crystal & case & method & remark & result \\
\hline
amorphous 5:1:3 indium-gallium-zinc oxide & O atom (bonded to 1 In, 1 Ga and 2 Zn; 3.92 Å from the defect) at an O vacancy (charge +2; the missing O was bonded to 2 In and 1 Zn; nearest metals Zn at 2.0 Å, In at 2.4 Å, In at 2.5 Å, In at 3.4 Å and In at 3.5 Å) & r²SCAN & such values missed their lab check; a learned potential made the glass; the sign means little, as η is near 1 & C_Q (e²qQ/h) of ¹⁷O 3.00 MHz; quadrupole asymmetry parameter η 0.94 \\
clean monoclinic HfO$_2$(-111) & ordered monolayer of the thiol C6H6S (R-SH → RS* + H*, R = phenyl, H* on a surface anion), areal density 2.29 nm⁻², 1-molecule supercell & r2SCAN+rVV10 on rev-vdW-DF2 geometries & not checked against measurements & reaction energy per molecule relative to the uncoated surface and gas-phase molecules (negative = favorable) -2.29 eV \\
amorphous 2:3:1 indium-gallium-zinc oxide & Zn atom (neighbours O at 1.99, 2.04, 2.08, 2.10 and 2.11 Å; H at 1.85 Å; nearest metal Ga at 2.98 Å; 1.85 Å from the defect) at interstitial H (charge 0; as H on metal; nearest metals Zn at 1.9 Å, Zn at 1.9 Å, In at 2.8 Å, In at 3.0 Å and Ga at 3.2 Å) & HSE06 on r2SCAN geometries & a learned potential made the glass; the isotropic part lacks core polarization; this form is never the stable one in HSE06 & ⁶⁷Zn isotropic hf coupling -44.8 MHz; smallest-magnitude ⁶⁷Zn A-tensor principal component -27.7 MHz; intermediate-magnitude ⁶⁷Zn A-tensor principal component -52.9 MHz; principal ⁶⁷Zn hyperfine coupling constant of largest magnitude -53.8 MHz \\
reaction AlHI$_2$⁺(g) → AlHI⁺(g) + I(g) & - & ωB97M-V//ωB97X-D3(BJ) & not checked against measurements & D(0 K) 1.13 eV \\